Simulation summary

We ran PBE+D3(BJ) on V2S2SeTe in P3m1 and found that its density is 5.531 g/cm^3, its mean nearest-neighbour (NN) spacing is 2.449 Å, its unit-cell parameter a is 3.247 Å, its c is 12.25 Å and its average nearest-neighbor distance at the 6-coordinate V site is 2.471 Å.
When LaZn in Pm-3m is calculated with PBEsol, the density is 6.756 g/cm^3, the mean nearest-neighbour (NN) spacing is 3.195 Å, the unit-cell parameter a is 3.689 Å and the average nearest-neighbor distance at the 8-coordinate La site is 3.195 Å. Measurements on it find a = 3.76 Å (B2).